With perturbation theory (r2SCAN), we obtain for the scandium carbide Sc₄C₃ [I4̄3d] (temperature: 600, bands: hse06, carriers: electrons, doping: 19) an ε∞ (AMSET input) of 16.2.
With perturbation theory (r2SCAN), we obtain for ordered Cd₀.₂₅Zn₀.₇₅S [P4̄3m] an ε∞ (AMSET input) of 5.5.
Calculations on the sodium lutetium selenide NaLuSe₂ [R3̄m] with perturbation theory (r2SCAN) yield an ε∞ (AMSET input) of 5.5.
Calculations on yttrium pentaphosphide [P2₁/m] (temperature: 300, bands: hse06, carriers: holes, doping: 19) with perturbation theory (r2SCAN) yield an ε∞ (AMSET input) of 11.4.
Calculations on 2H-molybdenum sulfide selenide (temperature: 300, bands: hse06, carriers: holes, doping: 19) with perturbation theory (r2SCAN) yield an ε∞ (AMSET input) of 12.4.
With perturbation theory (r2SCAN), we obtain for ordered Cd₀.₈Zn₀.₂Te [I4̄] (temperature: 300, bands: hse06, carriers: electrons, doping: 19) an ε∞ (AMSET input) of 7.6.
With perturbation theory (r2SCAN), we obtain for CuBe2BS4 [I-4] (temperature: 600, bands: hse06, carriers: holes, doping: 19) an ε∞ (AMSET input) of 6.1.
With perturbation theory (r2SCAN), we obtain for calcium orthogermanate [Pnma] an ε∞ (AMSET input) of 3.0.